DFT results

| Formula | Case | Functional | Remark | Mean initial-state ΔEB(O 1s) relative to the same atoms with no defect [eV] |
|---|---|---|---|---|
| reduced-density amorphous InGaZnO4 (ρ = 5.24 g cm⁻³) | 13 O atoms (those within 4 Å of the defect) at interstitial H (charge -1; as H on metal; nearest metals Ga at 1.5 Å, Zn at 2.7 Å, Ga at 2.8 Å, Ga at 3.0 Å and In at 3.0 Å) | r²SCAN | not checked against measurements; a learned potential made the glass; usually not the lowest form at this charge; without the cell's charged background, about 0.2 eV higher per unit of positive charge | 0.09 |